Computed values

When δ1-molybdenum mononitride is calculated with DFT-LDA, the density of states within about 0.2 eV of the Fermi level is 0.517 states/eV per atom and the mean Fermi velocity is 6.524 10⁵ m/s.

We ran DFT (PBEsol) on Ga₂AgHf (space group #123) (under biaxial strain of +3% in the (001) plane) (remark: doubtful) and found that its density of states within about 0.2 eV of the Fermi level is 0.342 states/eV per atom.